First-principles data

r2SCAN meta-GGA predicts that an aluminum dopant on an indium site (Al_In) in trigonal Bi1 Ge2 In1 Te5 (P3m1) (site fraction 1/4) has a density of states within about 0.4 eV of the Fermi level of 0.252 states/eV per atom.